polar o-phase of HfO2 (Pca2₁), (001) film at +3% biaxial strain, uniform polarization reversal with the polar and spacer layers swapping roles by r2SCAN (remark: not checked against measurements) -> ½ΔP on switching, c-axis component 38.0 μC/cm2
w-AlN:Sc with Sc at 25% of cation sites, (0001) film at 0% biaxial strain, one quasi-random Al36Sc12N48 cell, uniform polarization reversal through the layered hexagonal structure by PBEsol -> ½ΔP on switching, c-axis component 115.6 μC/cm2